DFT results

formula	symmetry	functional	result
CuCrO3	P-1	r2SCAN+U	mean Bader basin volume (Cu) 9.1 Å³; mean Bader basin volume (Cr) 7.0 Å³; mean Bader basin volume (O) 11.4 Å³
ordered GeSe0.8S0.2	C2/m, #12	r2SCAN	mean Bader basin volume (Ge) 17.7 Å³; mean Bader basin volume (Se) 26.1 Å³; mean Bader basin volume (S) 23.8 Å³
SnPd5Ti	P4/mmm, #123	r2SCAN	mean Bader basin volume (Ti) 9.6 Å³; mean Bader basin volume (Pd) 17.7 Å³; mean Bader basin volume (Sn) 18.3 Å³
Zr2Fe2Ga	P4/mbm	r2SCAN	mean Bader basin volume (Zr) 14.9 Å³; mean Bader basin volume (Fe) 16.9 Å³; mean Bader basin volume (Ga) 20.8 Å³